Calculated properties

Mo(110) slab with a p(2×1) array of O adatoms in threefold-coordinated hollows (½ monolayer), C atom (in C6H16NSi; bonded to H, N and 2 C; one of 2 alike) of reacted SiH3(NiPr2) (split into C6H16NSi (on O) and H (on Mo)), coverage = 0.89/nm2 / r2SCAN on r2SCAN+rVV10 geometries (remark: other products may be lower) / net Bader charge of the carbon atom in the ground state: 0.41 e
α-cristobalite SiO2(101) with 4.9 single silanols per nm², C atom (in C13H17HfO; bonded to 3 C and Hf; one of 2 alike) of the adsorbed product of the step O-H* + Hf(MeCp)2Me(OMe) → O-Hf(MeCp)2(OMe)* + CH4, coverage 0.61 per nm² / r2SCAN on r2SCAN+rVV10 geometries (remark: the product may have lower forms) / net Bader charge of the carbon atom in the ground state: -0.08 e / Bader charge on core-ionised C, counting the hole's positive charge: -1.24 e / Bader electron gain ΔN of the adsorbate in response to core ionization (overestimates the transferred charge): 0.09 / initial-state ΔBE(C 1s) range across like atoms (max − min): 0.14 eV
Ru(0001), with a quarter layer of O in hcp hollows (2×2), C atom (bonded to 4 C) of intact adsorbed tBuCOOH, coverage 0.99 per nm² / r2SCAN on r2SCAN+rVV10 geometries (remark: the hole is probably overscreened in this small cell) / Bader charge on core-ionised C, counting the hole's positive charge: -1.00 e / Bader electron gain ΔN of the adsorbate in response to core ionization (overestimates the transferred charge): 0.36
OH-terminated m-HfO2(-111) (terminal OH: 2.3 nm⁻², bridging OH: 2.3 nm⁻²), C atom (bonded to 3 H and O) of intact adsorbed Hf(MeCp)2Me(OMe), coverage = 0.76/nm2 / r2SCAN on r2SCAN+rVV10 geometries / net Bader charge of the carbon atom in the ground state: 0.51 e / Bader charge on core-ionised C, counting the hole's positive charge: -0.58 e / Bader electron gain ΔN of the adsorbate in response to core ionization (overestimates the transferred charge): 0.14